DFT results

InGaTe3 (space group Cmc21, no. 36) (+4.5% uniaxial strain along [100], other dimensions held) was studied in r²SCAN+D3(BJ) (remark: without LO-TO splitting), where its maximum zone-center phonon frequency (no LO-TO splitting) equals 229 cm-1.
Al2Ga2GeAs2Se (space group C2) was studied in optB88-vdW, where its highest zone-center phonon frequency of the computed cell equals 363.6 cm-1.
Zn2Cd2SSe2Te (space group P1, no. 1) was studied in DFT (PBEsol), where its bulk modulus B_0 equals 57 GPa.
GeSi2 (space group I41/amd) was studied in DFT (PBEsol), where its lowest zone-centre optic mode frequency (negative when imaginary) equals 96.14 cm-1, its average lattice thermal conductivity at 300 K equals 56.44 W/m·K and its 300 K lattice thermal conductivity (LTC) transverse to the c axis equals 63.85 W/m·K.
Within DFT-LDA, In2LuAlSe2S4 (space group P1) (remark: doubtful: it includes the strain energy of another functional's geometry) is found to have a heat of formation of -1.03 eV per atom.
Within PET-MAD-S 1.6+D3(BJ) (machine-learned potential), Li7TaO6 (space group R3, no. 146) (+2.4% uniaxial strain along [0001]) is found to have a cell volume per atom of 9.1 Å³ per atom.
Within PBEsol+SOC, LaAuPdGe2 (space group I-4m2, no. 119) (remark: doubtful: it includes the strain energy of another functional's geometry) is found to have a heat of formation of -0.78 eV per atom.
Within DFT-LDA, NbNiCuAl (space group P63mc) is found to have a cell volume per atom of 13.3 Å³ per atom.